Calculated properties

- MnP-type NiSi (No. 62), (001)-oriented surface, 5.5 Å film: GGA-PBE workfunction 4.3 eV; vs experimental value: NiSi (Pnma): work function 4.84 eV (approximate value)
- RuVO4 (Cmmm), (100) surface, 6.5 Å film: optB88-vdW workfunction 5.3 eV